[r2SCAN+D3(BJ)] hexagonal boron(III) bromide (P6₃/m), under an applied pressure of 4 GPa (remark: without LO-TO splitting): ω_max(Γ) = 807 cm-1
[rVV10] InGa5Te3Se3 (Cm): electron band mass = 0.11 m0